DFT results

| compound | symmetry | system | functional | remark | isotropic hyperfine constant a(²⁵Mg) [MHz] | axial component b of the ²⁵Mg hyperfine tensor (A∥ = A_iso + 2b) [MHz] |
|---|---|---|---|---|---|---|
| ordered Hf0.5Zr0.5O2 | Pc | Ta-on-Hf substitution complexed with a Mg-on-Hf substitution, polar orthorhombic phase, Hf and Zr in alternate (001) planes, charge 0, spin 1/2, about C1 symmetry, nucleus: Mg with 6 O at 2.08 to 2.29 Å, part of the defect, 2.1 Å from the atom with the most spin | PBEsol on HSE06 geometries | the isotropic part lacks core polarization | 2.58 | -0.19 |
| wurtzite AlN | P63mc | Mg on Al's site next to Sc on Al's site, charge 0, spin 1/2, about Cs symmetry, nucleus: Mg with 4 N at 1.99 to 2.21 Å, part of the defect, 2.21 Å from the atom with the most spin | DD-PBE0 on HSE06 geometries | the isotropic part lacks core polarization | 9.27 | -1.77 |